First-principles data

crystal, symmetry, functional, result
rubidium vanadium oxide (Rb2VO3), Cmce, "r²SCAN+U, with HSE06's ε∞", "highest vibration at Γ, with the longitudinal shift 870 cm⁻¹; largest principal refractive index 1.72"
cadmium manganese telluride (Cd3MnTe4), I-42m, "r²SCAN, with PBEsol+U's ε∞", "highest vibration at Γ, with the longitudinal shift 193 cm⁻¹; static birefringence 0"
CaFe2O4-type BaGd2O4, -, "r²SCAN, with HSE06's ε∞", "highest vibration at Γ, with the longitudinal shift 571 cm⁻¹"